We ran scalar-relativistic Hartree-Fock on an isolated neutral K–Rb atom pair (lowest electronic state found, unrestricted calculation) (remark: unlike r2SCAN's) and found that its net number of unpaired spins (0.9 Å apart) is 4. We ran scalar-relativistic r2SCAN on an isolated neutral Fe–Se atom pair (lowest electronic state found, unrestricted calculation) and found that its net number of unpaired spins (0.6 Å apart) is 2, its net number of unpaired spins (0.7 Å apart) is 2, its net number of unpaired spins (0.8 Å apart) is 0.00, its net number of unpaired spins (0.9 Å apart) is 2, its net number of unpaired spins (1 Å apart) is 2 and its net number of unpaired spins (1.1 Å apart) is 2. When an isolated neutral Cl–Nb atom pair (lowest electronic state found, unrestricted calculation) is calculated with scalar-relativistic PBE0 (remark: unlike r2SCAN's), the net number of unpaired spins (0.35 Å apart) is 2, the net number of unpaired spins (1.3 Å apart) is 2, the net number of unpaired spins (1.4 Å apart) is 2, the net number of unpaired spins (1.5 Å apart) is 2 and the net number of unpaired spins (1.6 Å apart) is 2. We ran scalar-relativistic MP2 on an isolated neutral N–Ni atom pair (lowest electronic state found, unrestricted calculation) (remark: unlike r2SCAN's) and found that its net number of unpaired spins (1.2 Å apart) is 1, its net number of unpaired spins (1.3 Å apart) is 1 and its net number of unpaired spins (1.4 Å apart) is 1. We ran scalar-relativistic r2SCAN on an isolated neutral Ca–Ti atom pair (lowest electronic state found, unrestricted calculation) and found that its net number of unpaired spins (2 Å apart) is 4. When an isolated neutral Cd–Tl atom pair (lowest electronic state found, unrestricted calculation) is calculated with scalar-relativistic r2SCAN, the net number of unpaired spins (0.4 Å apart) is 1, the net number of unpaired spins (0.45 Å apart) is 1, the net number of unpaired spins (0.5 Å apart) is 1, the net number of unpaired spins (0.6 Å apart) is 3, the net number of unpaired spins (0.7 Å apart) is 1 and the net number of unpaired spins (0.8 Å apart) is 1. When an isolated neutral K–La atom pair (lowest electronic state found, unrestricted calculation) is calculated with scalar-relativistic Hartree-Fock (remark: unlike r2SCAN's), the net number of unpaired spins (0.3 Å apart) is 0.00, the net number of unpaired spins (0.35 Å apart) is 4, the net number of unpaired spins (0.4 Å apart) is 2, the net number of unpaired spins (0.45 Å apart) is 0.00, the net number of unpaired spins (1 Å apart) is 4 and the net number of unpaired spins (1.5 Å apart) is 4. We ran scalar-relativistic MP2 on an isolated neutral Sc–Cr atom pair (lowest electronic state found, unrestricted calculation) (remark: unlike r2SCAN's) and found that its net number of unpaired spins (1.4 Å apart) is 1 and its net number of unpaired spins (1.8 Å apart) is 1. We ran scalar-relativistic r2SCAN on an isolated neutral Cd–Sn atom pair (lowest electronic state found, unrestricted calculation) and found that its net number of unpaired spins (0.9 Å apart) is 0.00, its net number of unpaired spins (1 Å apart) is 0.00, its net number of unpaired spins (1.1 Å apart) is 0.00, its net number of unpaired spins (1.2 Å apart) is 2, its net number of unpaired spins (1.3 Å apart) is 2 and its net number of unpaired spins (1.4 Å apart) is 2. When an isolated neutral Ni–Ge atom pair (lowest electronic state found, unrestricted calculation) is calculated with scalar-relativistic PBE0 (remark: unlike r2SCAN's), the net number of unpaired spins (0.8 Å apart) is 0.00. When an isolated neutral Be–Cr atom pair (lowest electronic state found, unrestricted calculation) is calculated with scalar-relativistic LDA (remark: unlike r2SCAN's), the net number of unpaired spins (1.3 Å apart) is 2. We ran scalar-relativistic r2SCAN on an isolated neutral P–La atom pair (lowest electronic state found, unrestricted calculation) and found that its net number of unpaired spins (1.3 Å apart) is 2, its net number of unpaired spins (1.4 Å apart) is 2, its net number of unpaired spins (1.8 Å apart) is 0.00, its net number of unpaired spins (2 Å apart) is 0.00 and its net number of unpaired spins (2.2 Å apart) is 0.00.